Computed values

PBEsol gives Au4TiCu (space group C2/m) (2 + 2 superlattice) (remark: doubtful) a c lattice constant of 8.147 angstrom. r²SCAN+D3(BJ) predicts that HfS2 (hafnium disulfide) (space group P6_3/mmc) (remark: doubtful) has a c lattice constant of 12.40 angstrom. PBEsol gives Co4Ag2AlSn (space group P4/mmm) (2 + 2 superlattice) (remark: doubtful) a c lattice constant of 12.73 angstrom. r2SCAN gives Hf2Ir3 (space group I4/mmm) (remark: doubtful) a c lattice constant of 15.34 angstrom. r²SCAN+rVV10 gives ordered SnZn0.5Cd0.5Te2 (space group P3m1) (1 + 1 superlattice) (remark: doubtful: two programs disagree under rev-vdW-DF2) a c lattice constant of 17.08 angstrom. r2SCAN gives LaPtCuZn2 (space group P4/nmm) (remark: doubtful) a c lattice constant of 10.86 angstrom. r2SCAN gives Zr2InN (space group R-3m) (remark: doubtful) a c lattice constant of 22.48 angstrom. PBEsol predicts that AlB2-type chromium diboride (remark: doubtful) has a c lattice constant of 2.919 angstrom. Measurements on CrB2 (P6/mmm) find a = 2.969, c = 3.066 Å (θ, AlB2 type).